DFT results

crystal	symmetry	case	functional	remark	result
Si	Fd-3m	Pd on Si's site at the 90° Shockley partial, Burgers vector 1/6⟨112⟩, line along ⟨110⟩, glide plane (111), core structure: glide set, with the double-period reconstruction, one defect per 15.4 Å of line	r²SCAN	-	distance between Pd and its closest neighboring atom at the core, charge 0 2.33 Å; Löwdin atomic charge of Pd at the dislocation core (defect charge state 0) 0.38 e; distance of the lowest-energy site from the dislocation core centre, charge state 0 0.8 Å; excess Voronoi cell volume in the defect-free core at its preferred segregation site (charge state 0) 0.8 %
non-crystalline In-Ga oxide of metal composition In:Ga = 2:1	-	Ga atom (bonded to 5 O at 1.86 to 2.18 Å), melt-quench model no. 3, without defects	r²SCAN	such values missed their lab check; a learned potential made the glass	⁷¹Ga quadrupole coupling constant (C_Q) 15.4 MHz; electric-field-gradient (EFG) asymmetry η 0.29
defect complex of an oxygen vacancy and an added nitrogen atom near the a-Al2O3/a-In3GaZn2O8 heterointerface	-	0.4 Å into the a-Al2O3 from interface 2	HISS	one site in one model; a nearby site is lower; a lower state of another sort isn't counted; includes a wider rearrangement of the stack; a lower structure may be missing; an unsure charge correction; not checked against measurements	energy gain on capture of a free N atom (positive if bound), Fermi level at the a-In3GaZn2O8 valence band maximum 8.19 eV
the reaction Ni(EtCp)2(g) + 2 SiH3N(CH3)2(g) → NiSi2(s) + 2 cyclo[C(CHCH3)CHCHCHCH](g) + 2 HN(CH3)2(g) + 3 H2(g)	-	-	rev-vdW-DF2	this method missed its lab check, putting depositions too far uphill	reaction energy (electronic) 0.54 eV; reaction free energy at 200 °C with each gas at 1 bar -2.11 eV; reaction free energy at 300 °C with each gas at 1 bar -2.60 eV; reaction free energy at 400 °C with each gas at 1 bar -3.11 eV
vacant O site near the junction of SiO2 with the (111) surface of Si	-	distance to interface 2 = 2.5 Å, in a-SiO2, Si coordination number 2	HSE	one site in one model; the carrier is trapped on other atoms nearby; its rebonding leaves an atom further out short of a bond; the defect moves or rebonds away from this site	shortest Si···Si separation across the vacancy, charge state +1 4.67 Å; maximum on-site spin moment from Hirshfeld partitioning, on Si, charge state +1 0.49 Bohr magnetons
HfF4(-111)	-	reaction Hf* + 4 F* + 3 HNMe2(g) → Hf vacancy + HfF(NMe2)3(g) + 3 HF(g) at a top Hf atom (originally bonded to 6 F), 1.78 nm² supercell	rev-vdW-DF2//r2SCAN+rVV10	r2SCAN+rVV10 missed its lab check on which materials etch	overall reaction energy per removed atom 5.65 eV
α-quartz SiO2(0001) with 9.7 geminal silanols per nm²	-	ordered monolayer of the aminosilane C10H12F5NSi (O-H* + R-SiMe2(NMe2) → O-SiMe2R* + HNMe2, R = pentafluorophenyl)	rev-vdW-DF2	this kind of calculation missed its lab check; at one density or more, includes a rearrangement of the surface	surface coverage that minimizes the energy per molecule (out of 1.95, 2.44 and 3.25) 1.95 molecules/nm²
MgO	-	C atom occupying an O lattice site (C_O), spin magnetic moments of 0 and 1 μB in charge states +4 and +3, respectively	DD-r2SCAN	it has rearranged away from the named sites; one charge is never the lowest (negative U); an unsure charge correction; the carrier changes its orbital on the way; such barriers missed their lab check, and real ones can be far lower	electron capture barrier from Marcus theory (initial charge state +4) 0.71 eV; classical h⁺ capture barrier (CCD curve crossing, q_initial = +3) 0.17 eV; Eb (Marcus), hole capture, q = +3 0.02 eV
ZrO2:In (Pca2₁, 6.25% cation-site substitution, 1.56% of O sites vacant for charge balance)	-	(001) thin film, in-plane biaxial strain +2%, one Zr30In2O63 quasirandom supercell, homogeneous ferroelectric switching with the path passing through the tetragonal polymorph	GGA-PBEsol	not checked against measurements; the band's highest image may be no saddle; the tetragonal structure is no minimum here, so the path may pass by others	polarisation switching barrier 31.4 meV per formula unit
reaction Al(CH3)3* → Al(CH3)2* + CH3* on Al-terminated γ-TiAl(110) precovered with 17.5 F per nm²	-	supercell area of 1.37 nm²	r2SCAN+rVV10//rev-vdW-DF2	the same calculation in rev-vdW-DF2 missed its lab check on clean surfaces' barriers; the layer has a lower arrangement that the search missed; the barrier may be too high, as the path starts above the reactants' lowest state; the surface itself rearranges; the search may have missed a lower arrangement of the layer; may include a further rebuilding of the surface; the slab's lower magnetic state isn't used; it binds differently on the clean surface	transition-state energy relative to that on the clean surface, both referenced to the gas phase 0.87 eV
bare AlN(10-10)	-	surface Al atom (bonded to 3 N; 2.8 Å below the adsorbate-free surface's top heavy atom) beside intact adsorbed BF3, coverage 1.08 per nm²	PBEsol ΔSCF on r2SCAN+rVV10 geometries	its lab check passed, but had no case like this; at best metastable, as a reacted form is lower; a bond of the surface opens	binding energy offset of the aluminum 2p3/2 photoemission peak from the substrate's own peak 1.00 eV
CH3CH2I* → CH3CHI* + H* on EtCp-precovered Ir(111) (1.9 EtCp/nm²)	-	supercell area of 1.61 nm²	RPBE//rev-vdW-DF2	a reactant or product has no intact minimum	ETS − EIS, with the adsorbed reactant as initial state 1.70 eV